formula; space group; theory; largest longitudinal piezoelectric stress coefficient e [C/m²]; largest longitudinal piezoelectric strain coefficient d [pC/N]; largest longitudinal piezoelectric voltage coefficient g [mV m/N]; largest piezoelectric shear coefficient of any cut [pC/N]; hydrostatic piezoelectric coefficient [pC/N]; largest coupling k² of a plate's longitudinal thickness vibration [%]
LiBO2; Pna21; r²SCAN; 0.54; 2.1; 31.4; 4.0; 0.1; 1.2